DFT results

We ran DFT (r2SCAN) on an oxygen interstitial in baddeleyite (ZrO2) (q = -2) (remark: such values missed their lab check, which had only other elements) and found that its initial-state ΔEB(Zr 3d), defective minus perfect crystal, for a single atom 2.1 Å from the defect centre (lower signed value of 2 site types there) is -0.51 eV, its initial-state chemical shift of the zirconium 3d binding energy, referenced to the perfect lattice, for the atom with the higher value of 2 distinct kinds lying 2.1 Å from the centre of the defect is -0.22 eV, its Zr 3d initial-state CLS (binding-energy scale, perfect-crystal reference) of one atom at a distance of 2.2 Å from the defect centre is -0.40 eV, its Zr 3d initial-state CLS (binding-energy scale, perfect-crystal reference) of one atom at a distance of 3.2 Å from the defect centre is -0.30 eV, its initial-state ΔEB(Zr 3d), defective minus perfect crystal, for a single atom 3.3 Å from the defect centre (lower signed value of 2 site types there) is -0.34 eV and its initial-state chemical shift of the zirconium 3d binding energy, referenced to the perfect lattice, for the atom with the higher value of 2 distinct kinds lying 3.3 Å from the centre of the defect is -0.25 eV.
We ran DFT (r2SCAN) on a carbon-on-oxygen substitution neighboring an oxygen-site vacancy in ordered Hf0.5Zr0.5O2 in Pc, #7 (polar orthorhombic phase, alternating Hf and Zr (001) planes, charge state -2, at the O site coordinated by 2 Hf (2.13–2.25 Å) and 2 Zr (2.13–2.26 Å) and the O site coordinated by 2 Hf (2.12–2.24 Å) and 2 Zr (2.15–2.26 Å)) (remark: such values missed their lab check, which had only other elements) and found that its Zr 3d initial-state CLS (binding-energy scale, perfect-crystal reference) of one atom at a distance of 4.4 Å from the defect centre is -0.47 eV.